Computed values

Task: estimate the Boltzmann equation in r2SCAN result for Cu₂GeO₃ (P-1) (temperature: 300) (remark: without scattering by electrons).
Answer: mean lattice thermal conductivity at 300 K by the Boltzmann equation in r2SCAN 5.29 W/(m K), lattice thermal conductivity in its worst direction at 300 K by the Boltzmann equation in r2SCAN 1.85 W/(m K) and ratio of the best direction's lattice thermal conductivity to the worst's at 300 K by the Boltzmann equation in r2SCAN 4.05